First-principles data

1. low-density a-InGaZnO4 (ρ = 5.53 g/cm³), O atom (bonded to 1 In, 1 Ga and 2 Zn; 3.82 Å from the defect) at interstitial H (charge -1; as H on metal; nearest metals Zn at 1.7 Å, Zn at 1.9 Å, Zn at 2.1 Å, Ga at 2.7 Å and Zn at 2.7 Å): DFT-r2SCAN (remark: such values missed their lab check; a learned potential made the glass; usually not the lowest form at this charge) quadrupole coupling C_Q of ¹⁷O -2.21 MHz, field-gradient asymmetry η 0.74